DFT results

According to r2SCAN + T-matrix, substitutional zinc on the carbon site (ZnC) in 4H-SiC (polytype 4H, C h-site, defect charge +1, spin 2S = 3) (remark: not checked against measurements; the defect's scattering is probably a little low; a weak resonance can come from the cell's size; leaves out scattering by the defect's spin or reorientation) has a resonance frequency for phonon scattering of 4.2 THz.